Simulation summary

[PET-MAD-S 1.6 (machine-learned potential)] LiHg2TlSe4 (I-42m, no. 121): bulk modulus B0 = 37 GPa
[PBEsol] ordered HgSe0.75Te0.25 (Amm2, no. 38): bulk modulus B0 = 48 GPa
[PET-OMat-S (machine-learned potential)] KLiZnSe2 (I-4m2, no. 119): bulk modulus B0 = 28 GPa
[PBEsol] Li3TaSe4 (P-43m, no. 215): bulk modulus B0 = 10 GPa
[PBEsol] WCu5 (R32): bulk modulus B0 = 193 GPa
[PBEsol] PoAlGaTe4 (I-4): bulk modulus B0 = 22 GPa
[PBEsol] Nb2TiSiC4 (P3m1, no. 156): bulk modulus B0 = 188 GPa
[PBEsol] RbKO (R-3m, no. 166): bulk modulus B0 = 28 GPa